Computed values

[TASK] Li2TlPO4 (No. 121), -1.5% [100] uniaxial strain, lateral dimensions fixed: calculated VBM–CBM gap = 5.3 eV
[mBEEF] SnHfO3 (R3m), -1.5% biaxial strain in the (0001) plane: calculated VBM–CBM gap = 3.3 eV
[r2SCAN+rVV10] Mg2CuN2 (No. 12): calculated VBM–CBM gap = 0.4 eV
[HSE06 hybrid DFT] chalcopyrite AgGaSe2 (I-42d): calculated VBM–CBM gap = 1.4 eV; vs observed: band gap = 1.83 eV